DFT results

DFT (r2SCAN) predicts that the (111) surface of Ir8Ni13B8 in Fm-3m, #225 (slab: large) has a DFT-r2SCAN H2O adsorption energy of -0.61 eV, a DFT-r2SCAN NH3 adsorption energy of -1.03 eV and a r²SCAN relative adsorption energy ΔΔE_ads(H2O − NH3) of 0.42 eV.
DFT (r2SCAN) gives the (001) surface of Co6Pt18BP3 in P4/mmm (slab: large) a DFT-r2SCAN H2O adsorption energy of -0.60 eV, a DFT-r2SCAN NH3 adsorption energy of -1.27 eV and a r²SCAN relative adsorption energy ΔΔE_ads(H2O − NH3) of 0.68 eV.
DFT (r2SCAN) gives the (0001) surface of Ni9Re2W in P63/mmc, #194 (slab: large) a DFT-r2SCAN H2O adsorption energy of -0.81 eV, a DFT-r2SCAN NH3 adsorption energy of -1.40 eV and a r²SCAN relative adsorption energy ΔΔE_ads(H2O − NH3) of 0.59 eV.
DFT (r2SCAN) predicts that the (110) surface of PbCu4Au3O12 in Im-3 (slab: large) has a DFT-r2SCAN H2O adsorption energy of -0.80 eV, a DFT-r2SCAN NH3 adsorption energy of -2.06 eV and a r²SCAN relative adsorption energy ΔΔE_ads(H2O − NH3) of 1.26 eV.
DFT (r2SCAN) gives the (0001) surface of Mn2Co8Ir10B in R3m a DFT-r2SCAN H2O adsorption energy of -0.51 eV.
DFT (r2SCAN) gives the (111) surface of Ir8Ni12FeRe2B6 in Fm-3m, #225 (slab: large) a DFT-r2SCAN H2O adsorption energy of -0.66 eV.
DFT (r2SCAN) gives the (011) surface of IrRhSi2 in P21/m, #11 (slab: large) a DFT-r2SCAN H2O adsorption energy of -0.70 eV, a DFT-r2SCAN NH3 adsorption energy of -1.16 eV and a r²SCAN relative adsorption energy ΔΔE_ads(H2O − NH3) of 0.46 eV.
DFT (r2SCAN) predicts that the (210) surface of CoRhSi in Pnma (slab: large) has a DFT-r2SCAN H2O adsorption energy of -0.54 eV, a DFT-r2SCAN NH3 adsorption energy of -0.91 eV and a r²SCAN relative adsorption energy ΔΔE_ads(H2O − NH3) of 0.37 eV.
DFT (r2SCAN) predicts that AuAg2F in R3m, #160 (remark: −0.71 eV on another face) has a DFT-r2SCAN H2O adsorption energy of -0.92 eV.
DFT (r2SCAN) predicts that the (211) surface of PtPdCu2O4 in Pnnm, #58 (slab: large) has a DFT-r2SCAN H2O adsorption energy of -1.35 eV, a DFT-r2SCAN NH3 adsorption energy of -2.07 eV and a r²SCAN relative adsorption energy ΔΔE_ads(H2O − NH3) of 0.72 eV.
DFT (r2SCAN) gives the (010) surface of CdIr5NiMgB2 in Cmmm, #65 (slab: large) a DFT-r2SCAN H2O adsorption energy of -0.84 eV, a DFT-r2SCAN NH3 adsorption energy of -1.22 eV and a r²SCAN relative adsorption energy ΔΔE_ads(H2O − NH3) of 0.38 eV.
DFT (r2SCAN) gives the (0001) surface of W2N in P63/mmc, #194 a DFT-r2SCAN H2O adsorption energy of -0.52 eV, a DFT-r2SCAN NH3 adsorption energy of -0.92 eV and a r²SCAN relative adsorption energy ΔΔE_ads(H2O − NH3) of 0.40 eV.
DFT (r2SCAN) predicts that AcRh2Ge in Cmcm (slab: large) has a DFT-r2SCAN H2O adsorption energy of -0.93 eV, a DFT-r2SCAN NH3 adsorption energy of -0.84 eV and a r²SCAN relative adsorption energy ΔΔE_ads(H2O − NH3) of -0.090 eV.
DFT (r2SCAN) predicts that the (100) surface of Ir2OsCo3 in Amm2, #38 (slab: large) has a DFT-r2SCAN H2O adsorption energy of -0.77 eV, a DFT-r2SCAN NH3 adsorption energy of -1.39 eV and a r²SCAN relative adsorption energy ΔΔE_ads(H2O − NH3) of 0.62 eV.
DFT (r2SCAN) gives the (111) surface of Ir2AgSn in Fm-3m (slab: large) a DFT-r2SCAN H2O adsorption energy of -0.36 eV, a DFT-r2SCAN NH3 adsorption energy of -0.50 eV and a r²SCAN relative adsorption energy ΔΔE_ads(H2O − NH3) of 0.14 eV.
DFT (r2SCAN) predicts that the (001) surface of PtNi2 in I4/mmm, #139 (slab: large) has a DFT-r2SCAN H2O adsorption energy of -0.44 eV, a DFT-r2SCAN NH3 adsorption energy of -1.08 eV and a r²SCAN relative adsorption energy ΔΔE_ads(H2O − NH3) of 0.64 eV.